DFT results

Compound  Method  Remark  Grain boundary energy (γ$_{gb}$) [J/m2]  Interfacial excess volume per unit area [Å]
Σ3 (110)/(114)[1-10] asymmetric tilt grain boundary in rock-salt TiN  r2SCAN  not checked against measurements  1.814  0.45